Computed values

According to rev-vdW-DF2, the reaction RuCp2* → Ru(cyclo[CCHCHCHCH])(Cp)* + H* on Ru(0001) (remark: this method missed its lab check) has a reaction barrier measured from the adsorbed reactant of 0.27 eV and a transition-state level on the energy profile, with the gas-phase reactant as zero of -0.88 eV.
According to rev-vdW-DF2, the reaction Mo(CH2CHCH2)Cp(CO)2* → MoCp(CO)2* + CH2CHCH2* on Mo(111) (remark: this method missed its lab check) has a reaction barrier measured from the adsorbed reactant of 0.31 eV and a transition-state level on the energy profile, with the gas-phase reactant as zero of -3.59 eV.